DFT (r2SCAN) run on tetragonal Ba₂IrAu₃Sn₄ [P4̄m2, No. 115] finished: electric field gradient Vzz at Ba = -1.38 ×10²¹ V/m², quadrupole asymmetry parameter for barium = 0.82, Ba quadrupolar coupling magnitude = 7.90 MHz, highest Ba NQR frequency = 4.37 MHz